{"compound": "a-GaZnO (Ga:Zn = 1:2)", "system": "O atom (bonded to 1 Ga and 3 Zn; 2.79 Å from the defect) at interstitial H (charge -1; as H on metal; nearest metals Zn at 1.7 Å, Ga at 1.7 Å, Ga at 2.7 Å, Zn at 2.8 Å and Zn at 3.1 Å)", "method": "LAK on r²SCAN geometries", "remark": "such values missed their lab check; a learned potential made the glass; usually not the lowest form at this charge", "¹⁷O QCC (C_Q) [MHz]": 1.62}
{"compound": "amorphous InGaZnO4 of low density (5.53 g/cm³)", "system": "O atom (bonded to 1 In and 3 Zn; 2.95 Å from the defect) at an O vacancy with one H 2.6 Å away (charge -1; as H on metal; the missing O was bonded to 2 In and 1 Zn; the metals nearest to the vacant site are In at 1.5 Å, In at 1.9 Å, Zn at 3.3 Å, Zn at 3.4 Å and Zn at 3.5 Å)", "method": "HSE06 on r²SCAN geometries", "remark": "such values missed their lab check; a learned potential made the glass; the structure isn't a minimum in HSE06; metals trap two of the electrons, and in HSE06 such forms are almost never as stable as charge +1", "¹⁷O QCC (C_Q) [MHz]": 2.51}
{"compound": "a-InGaO (In:Ga = 1:5)", "system": "O atom (bonded to 1 In and 2 Ga; 3.53 Å from the defect) at an O vacancy (charge +2; the missing O was bonded to 1 In and 2 Ga; nearest metals Ga at 1.9 Å, In at 2.2 Å, Ga at 2.3 Å, Ga at 3.2 Å and Ga at 3.3 Å)", "method": "LAK on r²SCAN geometries", "remark": "such values missed their lab check; a learned potential made the glass", "¹⁷O QCC (C_Q) [MHz]": 5.36}
{"compound": "amorphous Ga-Zn oxide (Ga:Zn = 5:1)", "system": "O atom (bonded to 2 Ga and 1 Zn; 3.22 Å from the defect) at interstitial H (charge -1; as a hydroxyl; nearest metals Ga at 2.5 Å, Zn at 2.5 Å, Ga at 2.6 Å, Ga at 2.7 Å and Ga at 2.9 Å)", "method": "HSE06 on r²SCAN geometries", "remark": "such values missed their lab check; a learned potential made the glass; metals trap two of the electrons", "¹⁷O QCC (C_Q) [MHz]": 5.80}
{"compound": "a-InZnO (In:Zn = 1:5)", "system": "O atom (bonded to 2 In and 2 Zn; 3.13 Å from the defect) at an O vacancy holding one H (charge +1; as H on metal; the missing O was bonded to 2 In and 1 Zn; nearest metals Zn at 2.0 Å, In at 2.1 Å, In at 2.5 Å, Zn at 2.8 Å and Zn at 3.2 Å)", "method": "LAK on r²SCAN geometries", "remark": "such values missed their lab check; a learned potential made the glass", "¹⁷O QCC (C_Q) [MHz]": 4.36}
{"compound": "a-InGaO (In:Ga = 3:1)", "system": "O atom (bonded to 3 In and 1 Ga at 1.88 to 2.33 Å), quenched structure 5, no defects", "method": "r2SCAN", "remark": "such values missed their lab check; a learned potential made the glass", "¹⁷O QCC (C_Q) [MHz]": -2.32, "EFG tensor asymmetry": 0.36}
{"compound": "amorphous In-Ga-Zn oxide (In:Ga:Zn = 5:1:6)", "system": "O atom (bonded to 1 In and 2 Zn at 1.92 to 2.06 Å), defect-free, quenched sample 5", "method": "HSE06 on r²SCAN geometries", "remark": "such values missed their lab check; a learned potential made the glass", "¹⁷O QCC (C_Q) [MHz]": 5.05}
{"compound": "a-InGaZnO (In:Ga:Zn = 2:3:1)", "system": "O atom (bonded to 1 In and 2 Ga at 1.85 to 2.23 Å), quenched structure 4, no defects", "method": "HSE06 on r²SCAN geometries", "remark": "such values missed their lab check; a learned potential made the glass", "¹⁷O QCC (C_Q) [MHz]": 4.72}
{"compound": "a-InZnO (In:Zn = 5:1)", "system": "O atom (bonded to 4 In; 2.77 Å from the defect) at interstitial H (charge -1; as H on metal; nearest metals In at 1.9 Å, In at 2.0 Å, In at 2.9 Å, In at 3.1 Å and In at 3.3 Å)", "method": "LAK on r²SCAN geometries", "remark": "such values missed their lab check; a learned potential made the glass; usually not the lowest form at this charge; includes a lasting rearrangement of the glass", "¹⁷O QCC (C_Q) [MHz]": 2.61}
{"compound": "amorphous In-Ga-Zn oxide (In:Ga:Zn = 5:1:3)", "system": "O atom (bonded to 2 In and 1 Ga at 1.81 to 2.16 Å), defect-free, quenched sample 5", "method": "HSE06 on r²SCAN geometries", "remark": "such values missed their lab check; a learned potential made the glass", "¹⁷O QCC (C_Q) [MHz]": 5.51}
{"compound": "a-InGaZnO (In:Ga:Zn = 3:1:1)", "system": "O atom (bonded to 1 In and 2 Ga; 2.94 Å from the defect) at an O vacancy holding one H (charge +1; as H on metal; the missing O was bonded to 2 In, 1 Ga and 1 Zn; nearest metals Ga at 1.8 Å, Zn at 2.3 Å, In at 2.6 Å, In at 2.9 Å and In at 3.1 Å)", "method": "LAK on r²SCAN geometries", "remark": "such values missed their lab check; a learned potential made the glass", "¹⁷O QCC (C_Q) [MHz]": 4.82}
{"compound": "a-InGaZnO (In:Ga:Zn = 4:1:1)", "system": "O atom (bonded to 2 In and 2 Zn at 1.95 to 2.20 Å), quenched structure 6, no defects", "method": "r2SCAN", "remark": "such values missed their lab check; a learned potential made the glass; the sign means little, as η is near 1", "¹⁷O QCC (C_Q) [MHz]": 1.89, "EFG tensor asymmetry": 0.94}
{"compound": "a-InZnO (In:Zn = 1:1)", "system": "O atom (bonded to 2 In and 2 Zn; 3.96 Å from the defect) at interstitial H (charge +1; as a hydroxyl; nearest metals Zn at 2.3 Å, Zn at 2.3 Å, Zn at 2.6 Å, Zn at 2.9 Å and In at 3.0 Å)", "method": "LAK on r²SCAN geometries", "remark": "such values missed their lab check; a learned potential made the glass", "¹⁷O QCC (C_Q) [MHz]": 2.51}
{"compound": "amorphous In-Ga-Zn oxide (In:Ga:Zn = 1:1:2)", "system": "O atom (bonded to 1 Ga and 3 Zn; 3.06 Å from the defect) at interstitial H (charge -1; as a hydroxyl; nearest metals Zn at 2.4 Å, Zn at 2.4 Å, Zn at 2.5 Å, Zn at 2.8 Å and In at 2.9 Å)", "method": "LAK on r²SCAN geometries", "remark": "such values missed their lab check; a learned potential made the glass; it may ionize in a larger cell; metals trap two of the electrons, and in HSE06 such forms are almost never as stable as charge +1; includes a lasting rearrangement of the glass", "¹⁷O QCC (C_Q) [MHz]": -1.22}
{"compound": "amorphous In-Ga-Zn oxide (In:Ga:Zn = 1:2:1)", "system": "O atom (bonded to 2 Ga and 1 Zn; 3.02 Å from the defect) at interstitial H (charge -1; as H on metal; nearest metals In at 1.7 Å, Ga at 1.8 Å, Ga at 2.5 Å, Zn at 3.1 Å and Ga at 3.4 Å)", "method": "LAK on r²SCAN geometries", "remark": "such values missed their lab check; a learned potential made the glass; usually not the lowest form at this charge; includes a lasting rearrangement of the glass", "¹⁷O QCC (C_Q) [MHz]": 5.07}
{"compound": "a-InGaZnO (In:Ga:Zn = 1:1:4)", "system": "O atom (bonded to 1 In, 1 Ga and 1 Zn at 1.85 to 2.11 Å), quenched structure 5, no defects", "method": "HSE06 on r²SCAN geometries", "remark": "such values missed their lab check; a learned potential made the glass", "¹⁷O QCC (C_Q) [MHz]": 5.01}
{"compound": "amorphous form of Ga₂O₃", "system": "O atom (neighbours Ga at 1.88 Å (which has 4 O), Ga at 1.90 Å (4 O), Ga at 1.94 Å (4 O); 2.56 Å from the defect) at an O vacancy (charge 0; the missing O was bonded to 3 Ga; nearest metals Ga at 1.4 Å, Ga at 1.8 Å, Ga at 2.2 Å, Ga at 2.8 Å and Ga at 3.0 Å)", "method": "r2SCAN", "remark": "such values missed their lab check; a learned potential made the glass", "¹⁷O QCC (C_Q) [MHz]": 6.43, "EFG tensor asymmetry": 0.13}
{"compound": "a-GaZnO (Ga:Zn = 1:5)", "system": "O atom (bonded to 1 Ga and 3 Zn at 1.94 to 2.05 Å), quenched structure 3, no defects", "method": "r2SCAN", "remark": "such values missed their lab check; a learned potential made the glass", "¹⁷O QCC (C_Q) [MHz]": -2.55, "EFG tensor asymmetry": 0.58}
{"compound": "a-InGaZnO (In:Ga:Zn = 1:4:1)", "system": "O atom (bonded to 3 In and 1 Ga; 3.11 Å from the defect) at interstitial H (charge -1; as H on metal; nearest metals In at 1.7 Å, Ga at 2.6 Å, In at 2.7 Å, Ga at 2.8 Å and Zn at 2.8 Å)", "method": "r2SCAN", "remark": "such values missed their lab check; a learned potential made the glass; usually not the lowest form at this charge", "¹⁷O QCC (C_Q) [MHz]": -2.79, "EFG tensor asymmetry": 0.35}
{"compound": "a-InGaO (In:Ga = 1:2)", "system": "O atom (bonded to 1 In and 2 Ga; 2.67 Å from the defect) at an O vacancy holding two H (charge +2; as one H on metal and a hydroxyl; the missing O was bonded to 2 In and 1 Ga; nearest metals Ga at 1.9 Å, In at 2.3 Å, In at 2.4 Å, In at 3.4 Å and Ga at 3.5 Å)", "method": "r2SCAN", "remark": "such values missed their lab check; a learned potential made the glass; includes a lasting rearrangement of the glass", "¹⁷O QCC (C_Q) [MHz]": 5.63, "EFG tensor asymmetry": 0.41}
{"compound": "amorphous In-Ga-Zn oxide (In:Ga:Zn = 3:2:1)", "system": "O atom (bonded to 3 In; 3.04 Å from the defect) at an O vacancy holding one H (charge -1; as H on metal; the missing O was bonded to 2 In, 1 Ga and 1 Zn; nearest metals Ga at 2.1 Å, In at 2.1 Å, Zn at 2.5 Å, In at 2.5 Å and In at 3.6 Å)", "method": "LAK on r²SCAN geometries", "remark": "such values missed their lab check; a learned potential made the glass; metals trap two of the electrons, and in HSE06 such forms are almost never as stable as charge +1; includes a lasting rearrangement of the glass", "¹⁷O QCC (C_Q) [MHz]": 3.50}
{"compound": "amorphous In-Ga-Zn oxide (In:Ga:Zn = 1:3:6)", "system": "O atom (bonded to 1 In, 1 Ga and 2 Zn; 3.70 Å from the defect) at an O vacancy (charge +2; the missing O was bonded to 1 Ga and 2 Zn; nearest metals Zn at 2.3 Å, Zn at 2.4 Å, Zn at 2.9 Å, Ga at 3.0 Å and Ga at 3.1 Å)", "method": "LAK on r²SCAN geometries", "remark": "such values missed their lab check; a learned potential made the glass; includes a lasting rearrangement of the glass; the sign means little, as η is near 1", "¹⁷O QCC (C_Q) [MHz]": 1.88}
{"compound": "a-InZnO (In:Zn = 2:1)", "system": "O atom (bonded to 4 In; 2.94 Å from the defect) at an O vacancy (charge 0; the missing O was bonded to 3 In; nearest metals In at 1.6 Å, In at 2.0 Å, In at 2.4 Å, Zn at 3.1 Å and In at 3.5 Å)", "method": "HSE06 on r²SCAN geometries", "remark": "such values missed their lab check; a learned potential made the glass", "¹⁷O QCC (C_Q) [MHz]": 2.33}
{"compound": "a-GaZnO (Ga:Zn = 1:1)", "system": "O atom (bonded to 3 Ga; to 2 Ga without the defect; 3.59 Å from the defect) at an O vacancy holding one H (charge +1; as H on metal; the missing O was bonded to 2 Ga and 1 Zn; nearest metals Zn at 1.9 Å, Ga at 2.0 Å, Ga at 3.1 Å, Zn at 3.3 Å and Zn at 3.5 Å)", "method": "HSE06 on r²SCAN geometries", "remark": "such values missed their lab check; a learned potential made the glass; the sign means little, as η is near 1", "¹⁷O QCC (C_Q) [MHz]": -5.53}